1. In$_3$Ge$_2$ (R$\bar{3}$m, #166): r2SCAN magnetic moment 0.00 μB per atom
2. LaZr$_3$N$_5$ (R3, #146): r2SCAN magnetic moment 0.00 μB per atom
3. NbNi3P3 (Pmmn): r²SCAN+rVV10 magnetic moment 0.00 μB per atom
4. CuTe2Cl (P21/c): r2SCAN magnetic moment 0.00 μB per atom
5. Nd$_2$Pd$_3$Sb$_4$ (P4mm, #99): r²SCAN+rVV10 (remark: 4f moments left out) magnetic moment 0.00 μB per atom
6. Ni$_3$Al$_2$O$_8$ (C2/m, #12): r2SCAN magnetic moment 0.15 μB per atom
7. Ni12Ga7GeAs4 (Pm): r2SCAN magnetic moment 0.00 μB per atom
8. Ni4AgZn4Al (P4/mmm): r²SCAN+rVV10 (remark: the magnetic order is undecided) magnetic moment 0.04 μB per atom